Simulation summary

## SrZnSi (P63/mmc)
DFT-r2SCAN results
density: 4.21 g/cm³
energy above competing phases: -58 meV/atom
cohesive energy: 3.16 eV/atom
states at Fermi level: 0.17 per eV per atom
observed: density = 4.13 g/cm³ (Ni2In type, direct density measurement)

## Li5NCl2 (#166)
rev-vdW-DF2 results
density: 1.84 g/cm³
energy above competing phases: 0 meV/atom

## LiCrBr4 (P2/m)
r2SCAN+rVV10 results
density: 4.30 g/cm³
energy above competing phases: 24 meV/atom
cohesive energy: 3.14 eV/atom

## Nd3NTe3 (#62)
DFT-HSE06 results
density: 6.53 g/cm³
energy above competing phases: 25 meV/atom

## alpha-cesium bifluoride
rev-vdW-DF2 results
density: 3.89 g/cm³
energy above competing phases: -46 meV/atom
observed: density = 3.86 g/cm³ (tetragonal, 298 K)

## Sr2OI2 (Ibam)
r2SCAN+rVV10 results
density: 4.71 g/cm³
energy above competing phases: -10 meV/atom
cohesive energy: 4.33 eV/atom

## zirconium monobromide (ZrBr) (#166)
optB86b-vdW results
density: 5.70 g/cm³
energy above competing phases: -22 meV/atom
states at Fermi level: 0.18 per eV per atom

## Dy3Rh2In3 (P-62m)
r2SCAN+rVV10 results
density: 9.72 g/cm³
energy above competing phases: 35 meV/atom

## CeTiGe3 (P63/mmc)
DFT-r2SCAN results
density: 6.76 g/cm³
energy above competing phases: -57 meV/atom
cohesive energy: 4.80 eV/atom
states at Fermi level: 0.32 per eV per atom

## Sc2NiPt (#225)
DFT-r2SCAN results
density: 8.54 g/cm³
energy above competing phases: 1 meV/atom
cohesive energy: 5.49 eV/atom
states at Fermi level: 0.61 per eV per atom

## Li2MgSnS4 (#82)
DFT-r2SCAN results
density: 2.66 g/cm³
energy above competing phases: -10 meV/atom
cohesive energy: 3.71 eV/atom

## Li4Mn3Ti5O16 (Cm)
r2SCAN+U results
density: 3.94 g/cm³
energy above competing phases: 41 meV/atom

## Al2SiTe (#12)
r2SCAN+rVV10 results
density: 3.37 g/cm³
energy above competing phases: 41 meV/atom
cohesive energy: 3.88 eV/atom

## Mg2InPN4 (Pmn21)
DFT-r2SCAN results
density: 4.37 g/cm³
energy above competing phases: 8 meV/atom
cohesive energy: 4.41 eV/atom

## MnFe7 (#47)
DFT-r2SCAN results
density: 7.63 g/cm³
energy above competing phases: 66 meV/atom
cohesive energy: 4.42 eV/atom
states at Fermi level: 0.75 per eV per atom

## Cu2ZnGeTeS3 (#1)
DFT-r2SCAN results
density: 4.95 g/cm³
energy above competing phases: 49 meV/atom
cohesive energy: 3.48 eV/atom